Simulation summary

## KYIn2Cl6 in R3, R3 order with 40% unlike pairs
r²SCAN results
remark: doubtful: a label or description may not fit the structure that was computed
calculated band gap Eg: 3.48 eV